compound  space group  theory  near-Fermi-level density of states (DOS, window half-width ≈ 0.2 eV) [states/eV per atom]  degree of spin polarisation around E_F [%]  maximum site-projected spin moment [Bohr magnetons]
Co2RuSn  Fm-3m, cubic  HSE12s  0.298  -19.31  2.190